| Compound | Symmetry | Functional | Result |
|---|---|---|---|
| La₂CuRhO₆ | P1̄ | r2SCAN+U | per-atom electron population of the occupied Rh(4d) states 7.0; EF-referenced center of mass of the occupied Rh 4d partial DOS -3.38 eV; per-atom electron population of the occupied O(2p) states 4.8; EF-referenced center of mass of the occupied O 2p partial DOS -3.24 eV |
| RbTlHg₂Br₆ | C2/c | r2SCAN+rVV10 | per-atom electron population of the occupied Rb(4p) states 6.0; occupied Rb 4p band center relative to the valence band maximum -9.34 eV; per-atom electron population of the occupied Tl(6s) states 2.0; occupied Tl 6s band center relative to the valence band maximum -3.23 eV; per-atom electron population of the occupied Tl(6p) states 0.8; per-atom electron population of the occupied Hg(5d) states 10 |
| Sr₂AlV₁₁O₂₂ | Amm2 | r2SCAN+U | per-atom electron population of the occupied Al(3p) states 0.7; occupied Al 3p band center relative to the valence band maximum -5.48 eV; per-atom electron population of the occupied V(3d) states 3.0; occupied V 3d band center relative to the valence band maximum -3.16 eV; per-atom electron population of the occupied O(2p) states 5.0; occupied O 2p band center relative to the valence band maximum -4.59 eV |
| K₂SrPuO₄ | P2/m | r2SCAN+U | per-atom electron population of the occupied O(2p) states 5.0; occupied O 2p band center relative to the valence band maximum -2.20 eV |
| ordered Zr₀.₂₅Ti₀.₇₅Fe | P4/mmm | DFT (r2SCAN) | per-atom electron population of the occupied Zr(4d) states 3.3; EF-referenced center of mass of the occupied Zr 4d partial DOS -2.29 eV; per-atom electron population of the occupied Ti(3d) states 2.9; EF-referenced center of mass of the occupied Ti 3d partial DOS -1.80 eV; per-atom electron population of the occupied Fe(3d) states 6.9; EF-referenced center of mass of the occupied Fe 3d partial DOS -2.01 eV |
| Y₃Co₂Ge₄ | C2/m | DFT (r2SCAN) | per-atom electron population of the occupied Y(4d) states 2.0; EF-referenced center of mass of the occupied Y 4d partial DOS -2.37 eV; per-atom electron population of the occupied Co(3d) states 7.9; EF-referenced center of mass of the occupied Co 3d partial DOS -1.64 eV; per-atom electron population of the occupied Ge(4s) states 1.3; EF-referenced center of mass of the occupied Ge 4s partial DOS -8.92 eV |
| Ba2IrAl | R3m | r2SCAN+rVV10 | per-atom electron population of the occupied Ba(5p) states 6.0; EF-referenced center of mass of the occupied Ba 5p partial DOS -14.11 eV; per-atom electron population of the occupied Ir(5d) states 8.5; EF-referenced center of mass of the occupied Ir 5d partial DOS -2.41 eV; per-atom electron population of the occupied Al(3p) states 2.4; EF-referenced center of mass of the occupied Al 3p partial DOS -2.65 eV |
| Zr₂Rh₃Pt₃ | Pmmm | DFT (r2SCAN) | per-atom electron population of the occupied Zr(4d) states 2.9; EF-referenced center of mass of the occupied Zr 4d partial DOS -3.26 eV; per-atom electron population of the occupied Rh(4d) states 8.3; EF-referenced center of mass of the occupied Rh 4d partial DOS -2.60 eV; per-atom electron population of the occupied Pt(5d) states 8.9; EF-referenced center of mass of the occupied Pt 5d partial DOS -3.76 eV |